Calculated properties

Calculations on La2Cu4AuGe3 [#115] with r2SCAN yield a 450 nm reflectance of 47 %, a 550 nm reflectance of 47 %, a 633 nm reflectance of 52 % and a 650 nm reflectance of 54 %. Calculations on SrNi2Al9 [#141] with r2SCAN yield a 450 nm reflectance of 61 %, a 550 nm reflectance of 66 %, a 633 nm reflectance of 67 % and a 650 nm reflectance of 67 %.